DFT results

With DFT-r2SCAN, we obtain for Mg2GeO4 (I-42d) a share of the positive part of the expansion at 300 K that modes with a negative Grüneisen parameter cancel, by r2SCAN of 66 % and a mean linear thermal expansion at 300 K in the full quasi-harmonic approximation by r2SCAN of 1.3 10⁻⁶/K.
Calculations on ZnCo2O4 (P4122) with DFT-r2SCAN yield a share of the positive part of the expansion at 300 K that modes with a negative Grüneisen parameter cancel, by r2SCAN of 0.00 % and a mean linear thermal expansion at 300 K in the full quasi-harmonic approximation by r2SCAN of 6.6 10⁻⁶/K.
Calculations on CuBe3AlO5 (P3m1) with DFT-r2SCAN yield a share of the positive part of the expansion at 300 K that modes with a negative Grüneisen parameter cancel, by r2SCAN of 1 %.
Calculations on Er2SiO4Se (Pbcm) with DFT-r2SCAN yield a share of the positive part of the expansion at 300 K that modes with a negative Grüneisen parameter cancel, by r2SCAN of 1 %, a mean linear thermal expansion at 300 K in the full quasi-harmonic approximation by r2SCAN of 9.2 10⁻⁶/K and a mismatch between 17 × 10⁻⁶/K and the mean linear thermal expansion at 300 K by r2SCAN of 8.3 10⁻⁶/K.
With DFT-r2SCAN, we obtain for L10 NiCu (P4/mmm) a share of the positive part of the expansion at 300 K that modes with a negative Grüneisen parameter cancel, by r2SCAN of 0.00 % and a mean linear thermal expansion at 300 K in the full quasi-harmonic approximation by r2SCAN of 14.0 10⁻⁶/K.
Calculations on Pr3Tm (Pm-3m) with DFT-r2SCAN yield a share of the positive part of the expansion at 300 K that modes with a negative Grüneisen parameter cancel, by r2SCAN of 3 % and a mean linear thermal expansion at 300 K in the full quasi-harmonic approximation by r2SCAN of 8.6 10⁻⁶/K.
Calculations on BaMg2Si2O7 (Pnma) with DFT-r2SCAN yield a share of the positive part of the expansion at 300 K that modes with a negative Grüneisen parameter cancel, by r2SCAN of 2 %, a highest thermal expansion in any direction at 300 K by r2SCAN of 49.3 10⁻⁶/K, a lowest thermal expansion in any direction at 300 K by r2SCAN of 4.4 10⁻⁶/K, a thermal expansion along the least expanding axis at 300 K by r2SCAN of 4.4 10⁻⁶/K and a spread of the thermal expansion among the three axes at 300 K by r2SCAN of 44.9 10⁻⁶/K.
Calculations on α-NbO2 with DFT-r2SCAN yield a share of the positive part of the expansion at 300 K that modes with a negative Grüneisen parameter cancel, by r2SCAN of 30 % and a mean linear thermal expansion at 300 K in the full quasi-harmonic approximation by r2SCAN of 2.3 10⁻⁶/K.